{"compound": "cubic silver(I) oxide", "space_group": "Pn-3m, #224", "system": "ε_[110] = +0.75%, uniaxial", "method": "HSE03", "calculated electronic band gap [eV]": 0.98, "experiment": "unstrained Ag2O (Pn-3m): band gap = 1.2 eV (300 K)"}
{"compound": "Sr2NbTiO6", "space_group": "I4/m", "method": "PBEsol", "volume [Å³/atom]": 12.3}